Within DFT (r2SCAN), an O atom (bonded to 1 Ga and 2 Zn; 2.56 Å from the defect) at an O vacancy (charge +2; the missing O was bonded to 1 Ga and 2 Zn; nearest metals Zn at 2.2 Å, Ga at 2.3 Å, Zn at 2.5 Å, Zn at 3.1 Å and Ga at 3.7 Å) in reduced-density amorphous InGaZnO₄ (ρ = 5.53 g cm⁻³) (remark: not checked against measurements; a learned potential made the glass; without the cell's charged background, about 0.2 eV higher per unit of positive charge; with the core hole its sign may differ) is found to have an initial-state chemical shift of the O 1s binding energy from its mean in the defect-free film of -0.33 eV and an initial-state O 1s core-level binding energy shift relative to the same atom in the defect-free structure of 0.27 eV.